DFT results

PBEsol run on monoclinic TaNbO5 [Cm] (remark: doubtful: it includes the strain energy of another functional's geometry) finished: energy of mixing from Ta2O5 and Nb2O5 in the C2/m structure = 1.763 meV/atom